Computed values

Calculations on Ir2NiTa (space group P4/mmm) with DFT (r2SCAN) yield a 450 nm reflectance of 64 %, a 550 nm reflectance of 59 %, a 633 nm reflectance of 59 % and a 650 nm reflectance of 58 %. With r2SCAN+rVV10, we obtain for Cs3Sr2Br7 (space group I4/mmm) a volume per atom of 42.7 Å³/atom. Calculations on Y3Te2Se2 (space group C2/m) with r2SCAN+rVV10 yield a stiffness coefficient c11 of 88.9 GPa, a stiffness coefficient c12 of 36.5 GPa, a stiffness coefficient c13 of 30.7 GPa, a stiffness coefficient c22 of 103 GPa, a stiffness coefficient c23 of 14.5 GPa and a stiffness coefficient c33 of 100 GPa. With DFT (r2SCAN), we obtain for ZrSm2S5 (space group Pnma) a bulk modulus K of 88 GPa. Calculations on Ga4PdRh3La2 (space group P-4m2) with DFT (r2SCAN) yield a volume per atom of 18.9 Å³/atom. Calculations on Zr2Mn (space group P-3m1) with DFT (r2SCAN) yield a wavelength of the dip in R(λ) of 430 nm and a dip reflectivity R_dip of 52 %. Calculations on Pb6Rh3Ba (space group Cmcm) with DFT (r2SCAN) yield a mean Bader basin volume V_Bader of Ba of 29.9 Å3, a mean Bader basin volume V_Bader of Rh of 19.3 Å3 and a mean Bader basin volume V_Bader of Pb of 28.3 Å3. With DFT (r2SCAN), we obtain for Rh4SiSb3 (space group Pm) (remark: metallic, and in good metals electrons carry most of the heat) a Pugh's ratio B/G of 2.33, a longitudinal speed of sound of 5.03 km s⁻¹, a shear wave velocity of 2.63 km s⁻¹, a Debye-averaged speed of sound of 2.94 km s⁻¹, a T_D of 337 K and a minimal lattice thermal conductivity (k_min) of 0.85 W/(m K).